Zr3CuAu5 (space group I4mm, No. 107) by r²SCAN (remark: the magnetic order is undecided) => net magnetization 0.04 μ_B/atom
La2Bi4O9 (space group C2, No. 5) by r²SCAN => net magnetization 0.00 μ_B/atom
TaS2 (space group P63mc, No. 186) by optB86b-vdW => net magnetization 0.00 μ_B/atom
Ca4ZrN3 (space group P21/m, No. 11) by r²SCAN => net magnetization 0.00 μ_B/atom
TlCuO (space group P212121, No. 19) by r²SCAN+U => net magnetization 0.00 μ_B/atom
LaCuC2 (space group Amm2, No. 38) by PBEsol => net magnetization 0.00 μ_B/atom
KBiTi2O6 (space group Pma2, No. 28) by MS2 => net magnetization 0.00 μ_B/atom
ordered Hg0.5Zn0.5Te (space group Pna21, No. 33) by r²SCAN => net magnetization 0.00 μ_B/atom
Nb2VO4 (space group Cm, No. 8) by r²SCAN+U => net magnetization 0.00 μ_B/atom
K2TaSbO6 (space group P4/mmm) by r²SCAN => net magnetization 0.00 μ_B/atom
BeF2 (space group Cmc21, No. 36) by r²SCAN+rVV10 => net magnetization 0.00 μ_B/atom
MnPdPt2O6 (space group Cmmm, No. 65) by r²SCAN+U => net magnetization 0.00 μ_B/atom
Ge2WN4 (space group P63/mmc, No. 194) by r²SCAN => net magnetization 0.00 μ_B/atom
Tb2Hf2O7 pyrochlore by r²SCAN (remark: 4f moments left out) => net magnetization 0.00 μ_B/atom
AcPtAs (space group P213, No. 198) by r²SCAN => net magnetization 0.00 μ_B/atom
Ga2Sn2Ge (space group I-4, No. 82) by r²SCAN+rVV10 => net magnetization 0.00 μ_B/atom
Ba9Sn5Br16 (space group Pmn21, No. 31) by r²SCAN => net magnetization 0.00 μ_B/atom
MnFeNi6 (space group P4/mmm, No. 123) by r²SCAN => net magnetization 1.35 μ_B/atom
Cu9Cd3GeSb3S13 (space group R3) by HSE06 => net magnetization 0.00 μ_B/atom
BaLa2N6 (space group I4/mmm, No. 139) by r²SCAN => net magnetization 0.01 μ_B/atom
LiThSb2 (space group Pbcm, No. 57) by optB86b-vdW => net magnetization 0.00 μ_B/atom
Y5ZnSb4 (space group I4/m, No. 87) by r²SCAN => net magnetization 0.00 μ_B/atom
Ag4PbNiO6 (space group P312) by r²SCAN+U => net magnetization 0.00 μ_B/atom
AgNbWO6 (space group F-43m) by r²SCAN+U => net magnetization 0.00 μ_B/atom